DFT results

PW91 gives a 2D form of AlB2N3 (remark: doubtful: it includes the strain energy of another functional's geometry) an enthalpy of mixing from the two-dimensional end members BN and AlN of the same structure type of 123.4 meV per atom.